First-principles data

## bare tetragonal SrTiO3(001), TiO2-ended, ordered monolayer of the phosphonic acid C18H39O3P (R-PO(OH)2 → RPO3H* + H*, R = octadecyl, H* on a surface anion), packing density 2.2 molecules/nm², 2 per supercell
r2SCAN+rVV10 on rev-vdW-DF2 geometries results
remark: this kind of calculation missed its lab check; such changes were mostly too negative
change in work function on coating (the step in the vacuum level, with no band bending): -0.57 eV